diamond (C), substitutional vanadium, charge 0, spin 1/2, about D2d symmetry, nucleus: V with 12 C at 1.81 to 2.58 Å, part of the defect and with the most spin by DD-PBE0 on HSE06 geometries (remark: transition-metal guests' couplings missed their lab check; the orbital term is left out, and may be large) -> ⁵¹V anisotropic hyperfine coupling constant b (A_∥ = A_iso + 2b) -86.8 MHz
halite-structured GaN with a cation-site Ca occupancy of 18.8% and compensating nitrogen vacancies making up 6.25% of the N sublattice, fully relaxed Ga39Ca9N45 supercell, one special quasi-random structure by DFT-LDA (remark: not checked against measurements) -> unit-cell parameter a 4.378 Å